Computed values

formula & symmetry & system & theory & remark & result \\
\hline
a-HfO₂ on a-SiO₂ & - & Hf atom (bonded to 8 O at 2.10 to 2.42 Å; 4.6 Å from the defect's centre; 2.0 Å into the amorphous HfO2 from the interface) at interstitial O (charge +2; 5.4 Å into the amorphous HfO2 from the interface) in a stack & HSE06 ΔSCF & atoms' shifts narrowly missed their lab check; one small model of the interface; includes a wider rearrangement of the stack; the frozen core made Hf's shifts 21% too large in test molecules & Hf 4f core-level shift with respect to the mean binding energy in the interior of a-HfO₂ without the defect 0.45 eV \\
clean rutile-SnO₂(110) slab & - & F atom (in F5Mo; bonded to Mo; F-Mo 1.85 Å) of reacted MoF6 (split into F5Mo (on O and Sn) and F (on Sn)), surface coverage 0.78 nm⁻² & r2SCAN ΔSCF on r2SCAN+rVV10 geometries & its lab check passed, but had no case like this; other products may be lower; less sure, as electrons probably drifted into a level that the hole pulls down & F 1s binding energy (referenced to the vacuum level of the adsorbate-free surface, calibrated to one measured line) 691.20 eV \\
clean tantalum (110) surface & - & ordered monolayer of the phosphonic acid C8H19O3P (R-PO(OH)2 → RPO3* + H2, R = octyl), molecular coverage 5.21 nm⁻², 2 per periodic cell & optB88-vdW on rev-vdW-DF2 geometries & this kind of calculation missed its lab check; such changes were mostly too negative; noisy by about 0.05 eV & ΔWF upon coating -2.92 eV \\
zinc-blende BP & - & Bi_P, under the most favourable growth conditions for the dopant, Δμ_Bi = 0 eV and Δμ_P = -0.7 eV relative to the elemental phases & r2SCAN with HSE06 band edges & not converged with the cell's size; not checked against measurements & ΔEf(q = 0) with the Fermi energy at the VBM 3.48 eV; midgap formation energy 3.48 eV \\
IrO(chd) adsorbed on Ir(100) & - & chd: 1,3-cyclohexadiene & rev-vdW-DF2 & - & q_Bader(ads) -0.35 e; Δφ on adsorption at 1.19 nm² per adsorbate -0.98 eV; ω_max of the adsorbate (harmonic) 3034 1/cm \\
a-InGaZnO (In:Ga:Zn = 2:3:1) & - & O atom (of a hydroxyl; neighbours Ga at 1.83 Å (which has 4 O), In at 2.15 Å (6 O); H at 1.043 Å; 1.04 Å from the defect) at interstitial H (charge -1; as a hydroxyl; nearest metals Ga at 2.4 Å, Ga at 2.5 Å, In at 2.6 Å, Ga at 2.8 Å and In at 3.2 Å) & HSE06 ΔSCF on r2SCAN geometries & a learned potential made the glass; the structure isn't a minimum in HSE06; metals trap two of the electrons, and in HSE06 such forms are almost never as stable as charge +1; without the cell's charged background, about 0.2 eV higher per unit of positive charge & ΔBE(O 1s) relative to the O mean in the defect-free film 0.71 eV \\
a-In-Zn-O (cation ratio In:Zn = 1:5) & - & O atom (of a hydroxyl; neighbours Zn at 1.95 Å (which has 4 O), Zn at 2.07 Å (4 O), Zn at 2.17 Å (4 O); H at 1.011 Å; 1.01 Å from the defect) at interstitial H (charge +1; as a hydroxyl; nearest metals Zn at 2.3 Å, Zn at 2.4 Å, Zn at 2.8 Å, Zn at 2.8 Å and Zn at 2.8 Å), 1 eV broadening, energies calibrated against the measured ZnO peak & r2SCAN with a full core hole & not checked against measurements; a learned potential made the glass & O K-edge XANES peak height (absolute cross section, peak 1 of 2) 1.08 Mb; X-ray absorption cross-section σ at the 2nd of 2 O K-edge peaks 1.55 Mb \\
initially clean α-Al₂O₃(11̄02) surface with 1.6 O atoms per nm² each replaced by 2 F & - & cell area 1.22 nm² & r2SCAN+rVV10 & a rebuilt layer, which a real surface needn't reach; from a provisional projection & mean ICOHP of the intact Al–O back bonds before modification, for surface Al bonded to 1 F of the added atoms -4.61 eV; mean ICOHP of the intact Al–O back bonds after modification, for surface Al bonded to 1 added F -4.99 eV \\
gas-phase ligand exchange Cu(dmap)2 + SiH2I2 → Cu(dmap)I + SiH2IOCH(CH2N(CH3)2)(CH3) & - & dmap: 1-dimethylamino-2-propoxide & ωB97X-D3(BJ) & - & length of the first reactant's copper–oxygen bond undergoing reaction 1.88 Å; MBO of the reacting Cu–O bond in reactant 1 1.17; Hirshfeld charge q_Cu in reactant 1 0.57 e; Si–I bond length (reacting bond, second reactant) 2.41 Å; Mayer bond index for the Si-I bond that reacts in the second reactant 1.18; Si Hirshfeld charge (reactant 2) 0.24 e \\
OH-bearing amorphous InGaZnO₄ in reconstructed form, with HF added at 0.9 per nm² & - & recoil ejection of GaF from the surface, surface-normal impulse toward the vacuum on all of GaF, linked to the slab by 4 Ga–O bonds, its Ga located 1.70 Å below the uppermost atom, 1.16 nm² cell at 0 K & r2SCAN molecular dynamics & not checked against measurements; a learned potential made the glass & est. post-escape outward K.E. of GaFO(OH) (recoil energy 13.96 eV) 1.28 eV; est. post-escape outward K.E. of GaFO(OH) (recoil energy 15.48 eV) 2.89 eV \\
cubic ordered Mg₀.₇₅Cd₀.₂₅Te & P4̄3m, no. 215 & Bi_Te, atomically ordered alloy & r2SCAN+rVV10 with HSE06 band edges & such peaks were too low in GaN; this method missed its lab check on levels & PL band maximum ħω_max for radiative capture of a CBM electron in charge state 0 1.15 eV \\
a-InGaZnO (In:Ga:Zn = 1:3:6) & - & Zn atom (bonded to 4 O; 3.79 Å from the defect) at an O vacancy holding two H (charge 0; as two H on metals; the missing O was bonded to 4 Zn; nearest metals Zn at 1.8 Å, Zn at 2.1 Å, Zn at 2.4 Å, Zn at 2.8 Å and Ga at 3.4 Å) & r²SCAN & not checked against measurements; a learned potential made the glass; with the core hole its sign may differ & initial-state Zn 1s core-level shift (CLS) from the mean Zn binding energy in the defect-free film 0.06 eV; initial-state Zn 1s core-level binding energy shift relative to the same atom in the defect-free structure 0.12 eV \\
ordered Hf₀.₅Zr₀.₅O₂ & Pc, no. 7 & Ga_Hf–Ta_Hf center, polar orthorhombic polymorph, (001) planes occupied alternately by hafnium and zirconium, defect with net charge +1, electron spin 1/2 and symmetry close to C1 & PBEsol on HSE06 geometries & a lower, rearranged state exists & N↑ − N↓ summed over all Ga atoms -0.01 electrons; N↑ − N↓ summed over all Hf atoms -0.01 electrons; N↑ − N↓ summed over all O atoms 1.03 electrons; N↑ − N↓ summed over all Ta atoms 0.00 electrons; N↑ − N↓ summed over all Zr atoms -0.01 electrons \\
dissociation of adsorbed SiHCl₃ into adsorbed SiCl₃ and H on Br-covered, Si-terminated tetragonal MoSi₂(112) (6.5 Br nm⁻²) & - & A = 1.24 nm² & RPBE//rev-vdW-DF2 & the layer has a lower arrangement that the search missed; the surface itself rearranges; counts from the reactant's rearranged layer; the top may be too high, as its layer is in a higher form than the reactant's; it binds differently on the clean surface & difference in gas-referenced transition-state energy between the covered and clean surfaces (covered − clean) 1.95 eV \\
single Ni atom adsorbed on the Ru(0001) surface at a biaxial tensile strain of 3% & - & - & r2SCAN+rVV10 & not checked against measurements & adatom migration barrier for hopping in the most favourable direction 0.367 eV \\
the gas-phase ligand exchange SiH(CH3)2(N(CH3)2) + Al(CH3)3 → Si(CH3)3(N(CH3)2) + AlH(CH3)2 & - & - & ωB97M-V//ωB97X-D3(BJ) & not checked against measurements & 298 K reaction enthalpy -4.1 kJ mol⁻¹; Gibbs free energy change for the reaction at 100 °C and 1 bar -2.0 kJ mol⁻¹; Gibbs free energy change for the reaction at 200 °C and 1 bar -1.9 kJ mol⁻¹; Gibbs free energy change for the reaction at 300 °C and 1 bar -1.9 kJ mol⁻¹; Gibbs free energy change for the reaction at 400 °C and 1 bar -1.9 kJ mol⁻¹ \\
Mg at the Σ9 symmetric tilt grain boundary with [11̄0] tilt axis and (114) habit plane in fcc Cu & - & substitutional at the most open Cu site, one solute per 1.08 nm² & r²SCAN & this method missed its lab check & segregation energy relative to a substitutional site in bulk Cu (negative = favorable segregation) -0.50 eV \\
anatase TiO₂(001) with a terminal hydroxyl coverage of 4.7 OH/nm² & - & reaction O-H* + TiCp(NMe2)3 → O-Ti(NMe2)3* + CpH (first ligand exchange), surface supercell of 1.28 nm² & r2SCAN+rVV10 & this method missed its lab check on barriers; a barrierless path may exist; a lower path may exist & transition state energy with respect to the isolated reactants 0.23 eV \\
O vacancy with added OH near the interface of SiO2 on Si(001) (model 2) & - & in the silicon, 0.8 Å away from interface 1 & r²SCAN & one site in one model; this method missed its lab check & O-H bond distance, charge state +1 1.019 Å; ωe of the O-H stretch, charge state +1 2692 1/cm; harmonic O-D stretch wavenumber at charge state +1 1960 1/cm; anharmonic O-deuterium stretching vibrational frequency in the +1 charge state 1662 1/cm \\
3C-SiC & F-43m & B on Si's site next to a vacancy of Si, in its lowest form at each charge & DD-r2SCAN & the spin is unsure; the pair may not be bound; not checked against measurements & relaxation volume ΔV_rel of the -2 charge state, Fermi energy at the valence band edge -3.1 Å3; trace of the relaxation volume tensor for q = -2, EF at the CBM -2.5 Å3; minimum dE_f/dε over defect orientations for biaxial tensile strain in the (001) plane, q = -2, EF at the VBM 29 meV/%; (dE_f/dε_∥)_max over orientations, (001) biaxial strain, tension positive, q = -2, EF = E_VBM 77 meV/%; strain sensitivity of the defect formation energy under [110] uniaxial tensile stress, signed minimum over orientations (q = -2, Fermi level at VBM) 0 meV/%; max ∂E_form/∂ε for [110] uniaxial stress, tension positive, maximum taken over orientations, charge state q = -2, εF = VBM 54 meV/% \\
bare (101̄0)-oriented β-Si₃N₄ surface & - & surface N atom (bonded to 3 Si; 2.0 Å below the adsorbate-free surface's top heavy atom; N-Si 1.72 to 1.75 Å) beside reacted SiH4 (split into SiH3 (on N) and H (on Si)), surface coverage 0.76 nm⁻² & r2SCAN ΔSCF on r2SCAN+rVV10 geometries & its lab check passed, but had no case like this; other products may be lower & N 1s binding energy (referenced to the vacuum level of the adsorbate-free surface, calibrated to one measured line) 402.77 eV; N 1s chemical shift referenced to the substrate's own N 1s line -0.74 eV; N 1s initial-state shift vs. the substrate line -0.70 eV; core-hole screening contribution to the N 1s BE shift relative to the substrate signal -0.04 eV \\
cubic Co & Fm3̄m, no. 225 & Mn-F complex (substitutional Mn and off-center substitutional F on two Co sites), cell with 108 lattice sites, actual separation 2.05 Å, nominal site separation 2.48 Å, 2 bridging host atoms, F 2-fold coordinated to Co & r²SCAN & - & nearest F–Co separation 2.08 Å; offset Δr(F) from the lattice site 0.64 Å \\
alpha-GaN & - & Be_Ga–Fe_Ga center, charge 0, spin 3, about C1 symmetry, nucleus: Ga with 4 N at 1.93 to 1.95 Å, 5.52 Å from the atom with the most spin & HSE & a state with opposed spins is lower; not HSE06's ground state & ⁶⁹Ga quadrupole coupling constant 14.3 MHz; asymmetry of the EFG tensor 0.21; net unpaired spin inside the atomic Voronoi polyhedron -0.005 electrons; net s-electron spin within the atom's projector augmented-wave sphere -0.005 electrons; p-projected spin magnetization within the atom's PAW sphere -0.011 electrons; d contribution to the site's PAW-sphere spin magnetisation 0.009 electrons \\
clean monoclinic ZrO₂(1̄11) surface & - & F atom (bonded to B) of intact adsorbed BF3, surface coverage 0.75 nm⁻² & r2SCAN ΔSCF on r2SCAN+rVV10 geometries & not checked against measurements & chemical shift ΔEb of the fluorine 1s binding energy relative to fluorine bonded to boron in BF₃ vapour -3.76 eV; initial-state component of the F 1s binding energy shift with respect to F bound to B in gaseous BF₃ -2.18 eV; final-state relaxation contribution to the F 1s chemical shift from fluorine bonded to boron in the free BF₃ molecule -1.58 eV \\
interstitial O near the interface of HfO₂/SiO₂ on Si(001) & - & d = 0.8 Å into Si from interface 1, upper SiO₂/Si(001) face, 2-fold Si coordination for q = 0, 2-fold for q = -2 & HSE & one site in one model; its depth differs with its charge & total spin magnetic moment (q = -1) 1 Bohr magnetons; nearest-neighbor distance of the O atom, to Si, charge state -1 1.616 Å; intrinsic atomic orbital (IAO) partial charge of O in charge state -1 -0.85 e; Hirshfeld spin on the main spin-bearing atom, O, q = -1 0.67 Bohr magnetons \\
shorted thin-film capacitor of wurtzite-structured Al₀.₈₆B₀.₁₄N(0001) with Ti-terminated TiN(111) as top and bottom electrodes & - & 8 cation planes thick, ordered alloy with zigzag chains of the rarer cation, rock-salt TiN strained to fit the film, single domain, at the interface that the polarization points toward & r2SCAN+rVV10 & not checked against measurements; an interface reacted; the film reconstructed here & 2D density of N(film)···Ti(electrode) close contacts 5.4 per nm²; length of the shortest contact between nitrogen in the film and titanium in the electrode 2.09 Å; mean separation of film N and electrode Ti atoms in contact across the interface 2.14 Å; 2D density of Al(film)···Ti(electrode) close contacts 25.1 per nm²; length of the shortest contact between aluminum in the film and titanium in the electrode 2.72 Å; mean separation of film Al and electrode Ti atoms in contact across the interface 2.97 Å \\
diamond-cubic Ge & Fd-3m & Mg on Ge's site, at the measured lattice, charge -2, Td symmetry, atom: the defect's Mg, with 4 Ge as neighbours & r²SCAN & the cell may be too small & largest principal self-force constant with all other atoms frozen 9.15 eV/Å²; on-site force constant along the intermediate principal axis (all other atoms fixed) 9.12 eV/Å²; minimum principal value of the onsite force-constant tensor Φii (all other atoms clamped) 9.08 eV/Å² \\
reaction Rh(acac)(cod)* → Rh(CH3C(O)CHC(CH2)O)(cod)* + H* on Rh(111) precovered with 23.5 B per nm² & - & 1.57 nm² cell, acac: acetylacetonate, cod: 1,5-cyclooctadiene & r2SCAN+rVV10//rev-vdW-DF2 & the same calculation in rev-vdW-DF2 missed its lab check on clean surfaces' barriers; the layer has a lower arrangement that the search missed; the surface itself rearranges; the search may have missed a lower arrangement of the layer; the slab's lower magnetic state isn't used & ETS relative to the gas-phase reactant -1.48 eV \\
CH₂CH* → C₂H₂* + H* on Al-precovered Al/Rh-terminated RhAl(110) (15.8 Al/nm²) & - & A = 1.01 nm² & RPBE//rev-vdW-DF2 & not checked against measurements; the surface itself rearranges & reaction energy relative to isolated adsorbed species, without coadsorbate interactions 0.54 eV \\
hydroxylated m-HfO₂(1̄11), 2.3 terminal OH nm⁻² and 2.3 bridging OH nm⁻² & - & ordered monolayer of the aminosilane C10H17NSi (O-H* + R-SiMe2(NMe2) → O-SiMe2R* + HNMe2, R = phenyl), molecular coverage 2.29 nm⁻², 1 per periodic cell & rev-vdW-DF2 & this kind of calculation missed its lab check; such tilts were far too large & tail-group tilt (from surface normal) 52 ° \\
amorphous In-Zn oxide (In:Zn = 1:3) & - & Zn atom (bonded to 4 O; 3.79 Å from the defect) at an O vacancy (charge +2; the missing O was bonded to 4 Zn; nearest metals Zn at 2.2 Å, Zn at 2.4 Å, Zn at 2.5 Å, Zn at 2.8 Å and Zn at 3.5 Å) & r²SCAN & such values missed their lab check; a learned potential made the glass & ⁶⁷Zn C_Q 24.2 MHz; asymmetry ηQ of the quadrupole coupling tensor 0.70 \\
MoCp2 adsorbed on Si-terminated Mo5Si3(110) & - & - & rev-vdW-DF2 & - & shortest interfacial Mo–Si bond, adsorbate Mo to surface Si 2.49 Å; shortest Mo-Mo bond length at the adsorbate/surface interface 3.31 Å; shortest interfacial C–Mo bond, adsorbate C to surface Mo 2.22 Å; shortest interfacial H–Mo bond, adsorbate H to surface Mo 1.93 Å; longest molybdenum-carbon bond length in the adsorbate 2.46 Å; d_max(C-C) within the adsorbate 1.50 Å \\